formula & space group & case & method & remark & result \\
\hline
porous organosilicate glass (SiCOH) with two methyl groups to three Si (modelled as Si27C18O45H54) & - & reaction Si-CH3 + CH3OH → Si-OCH3 + CH4 of one molecule with one Si-CH3 bond, at one 1.84 Å bond picked as typical, with the attacked Si bonded to 3 O and 1 C, and the leaving C to 3 H and 1 Si at angles of 109°, 111° and 112° to the bond & rev-vdW-DF2 on r²SCAN+rVV10 geometries & barely checked against measurements; the glass is a bond-switching model; probably about 0.2 eV too low, to judge by coupled cluster on molecules & ETS (vs. free gas + empty glass) 1.65 eV; barrier height from the molecule's lowest-energy configuration adjacent to the bond 2.16 eV \\
TiC & Fm-3m & Cd migration by the vacancy mechanism, on Ti's site, paired with a vacancy of Ti & DFT (r2SCAN) & - & Bader charge on Cd at the saddle point 0.64 e; Cd magnetic moment at the saddle point 0 μ_B; saddle-point relaxation volume 9.8 Å³; shortest Cd-C interatomic distance at the saddle point 2.28 Å \\
a-Si3N4 surface model with NH2 and NH terminations (areal densities of 4.3 and 4.3 nm⁻², respectively) & - & band of the rock of NH2 bonded to Si (3 modes per cell) at the reacting site before the step N-H* + Hf(NMe2)4 → N-Hf(NMe2)3* + HNMe2, cell covering 1.2 square nanometres & r²SCAN+rVV10 & not checked against measurements; one small patch, and a learned potential made the glass & surface-normal component of the infrared intensity per cell 8.7 km/mol \\
diffusion of the pair of substitutional Ti and a vacancy on Ni sites along the Σ9 (221)[1-10] symmetric tilt grain boundary in CsCl-type NiAl & - & - & DFT-PBEsol & not checked against measurements; a path might leave an antisite behind; a lower path may exist & Em along [1-10] 2.34 eV; Em along [11-4] 3.08 eV; excess migration barrier over bulk for the easiest direction -0.39 eV; migration barrier in the easiest direction minus the bulk's, plus the segregation energy -1.62 eV \\
Si (silicon) & - & Sn_{Si}-Se_{Si} complex, net magnetization 0 μB (q = +2), 1 μB (q = +1) & hybrid DFT (HSE06) & such barriers missed their lab check, and real ones can be far lower & Marcus electron-capture barrier, q = +2 1.86 eV; classical thermal barrier for hole capture from the 1D configuration-coordinate model, starting charge state +1 2.02 eV; Marcus activation energy for hole capture by the defect in charge state +1 2.39 eV \\
amorphous indium gallium oxide with an atomic In:Ga ratio of 1:5 & - & O atom (bonded to 1 In and 2 Ga; 2.34 Å from the defect) at interstitial H (charge +1; as a hydroxyl; nearest metals Ga at 2.4 Å, Ga at 2.5 Å, Ga at 2.6 Å, Ga at 3.0 Å and Ga at 3.4 Å) & LAK on r²SCAN geometries & such values missed their lab check; a learned potential made the glass & C_Q (e²qQ/h) of ¹⁷O 5.70 MHz \\
an O dangling bond (backed by one Al) with added H near the interface of amorphous Al2O3 on monolayer MoS2 & - & 0.3 Å into the amorphous Al2O3 from interface 2 & HSE06+D3(BJ) & one site in one model; shallow levels aren't counted; a lower structure may be missing; a form with H as a separate proton is probably lower & stable charge state q for all Fermi levels in the gap of the MoS2 monolayer 0.00 e \\
(101) surface of α-cristobalite SiO2 bearing 2.4 trimethylsiloxy and 2.4 OH groups per square nanometer & - & O atom (in a molecule with no bond to the surface; bonded to C; accepting an H bond from O) of intact adsorbed EtCOOH, coverage = 0.61/nm2 & PBEsol ΔSCF on r²SCAN+rVV10 geometries & not checked against measurements; one of several forms of this termination; at best metastable, as a reacted form is lower & ΔBE O 1s vs. gaseous propionic acid reference (O bonded to C) -1.10 eV \\
ZrC (zirconium carbide) & Fm-3m, no. 225 & point defect Si_{C} & DFT (r2SCAN) & not checked against measurements & solution energy of Si relative to bulk Si and diamond 2.77 eV \\
cubic Y2O3 & Ia-3 & Ge on Y's site next to a vacancy of O, charge 0, spin 1/2, on the Y site with 6 O at a mean 2.28 Å, about C1 symmetry, nucleus: Ge with 2 O at 1.92 Å, part of the defect and with the most spin & r²SCAN on HSE06 geometries & this charge is never the stable one; the isotropic part lacks core polarization & isotropic ⁷³Ge hyperfine constant -212 MHz; anisotropic ⁷³Ge hyperfine coupling constant b (A∥ = a + 2b) -17.8 MHz \\
bare Mo(110) slab & - & N atom (bonded to 2 C and Mo, and to Mo of the surface; one of 2 alike) of intact adsorbed Mo(NtBu)2(NMe2)2, coverage = 0.65/nm2 & PBEsol ΔSCF on r²SCAN+rVV10 geometries & not checked against measurements; at best metastable, as a reacted form is lower & core-level N 1s binding-energy shift (relative to N bonded to 2 C and Mo in gaseous Mo(NtBu)2(NMe2)2, after adding the adsorbate-free surface's work function) 0.23 eV \\
Si0.5Ge0.5(100)-(2×1) with one F per dimer atom & - & etch step (*Ge)GeF3 + F2(g) → *GeF + GeF4(g) (F2 breaking the last Ge-Ge back bond; once the site has reacted with 2 F2), simulation cell with a 1.22 nm² cross-section parallel to the surface & r²SCAN+rVV10 & not checked against measurements; one random arrangement of the alloy & net reaction energy including product desorption, relative to the separated reactants -5.24 eV \\
amorphous In-Ga oxide (In:Ga = 1:2) & - & Ga atom (neighbours O at 1.79, 1.87, 1.99 and 2.24 Å; H at 1.63 Å; nearest metal Ga at 2.80 Å; 1.63 Å from the defect) at an O vacancy holding one H (charge +1; as H on metal; the missing O was bonded to 3 Ga; nearest metals Ga at 1.7 Å, Ga at 1.9 Å, Ga at 2.2 Å, In at 3.2 Å and Ga at 3.7 Å) & HSE06 on r²SCAN geometries & such values missed their lab check; a learned potential made the glass; includes a lasting rearrangement of the glass; the sign means little, as η is near 1 & ⁷¹Ga quadrupole coupling constant (C_Q) 21.1 MHz; electric field gradient asymmetry parameter 0.91 \\
elementary step *BF → *B + *F on Ir(100) & - & - & RPBE//rev-vdW-DF2 & not checked against measurements & reaction energy for separately adsorbed reactants and products 1.34 eV \\
GaAs(100)(2×2) whose outermost As dimers each bear a single H & - & etch step *AsH + HI(g) → I (on 2 Ga) + *AsH-H (HI splitting its H-I bond), simulation cell with a 1.28 nm² cross-section parallel to the surface & r²SCAN+rVV10 & - & arsenic-hydrogen distance in the transition-state geometry, for the bond that forms 1.72 Å; I-H separation at the saddle point (bond broken in the reaction) 2.00 Å; minimum possible magnitude of the TS imaginary frequency 150 cm^-1 \\
OH-terminated m-ZrO2(-111) (4.5 bridging OH nm⁻²) & - & Si atom (bonded to O and 3 C) of intact adsorbed SiMe3(OMe), coverage = 0.75/nm2 & PBEsol ΔSCF on r²SCAN+rVV10 geometries & its lab check passed, but had no case like this; a bond of the surface opens & Si 2p3/2 binding energy (referenced to the vacuum level of the adsorbate-free surface, calibrated to one measured line) 106.10 eV \\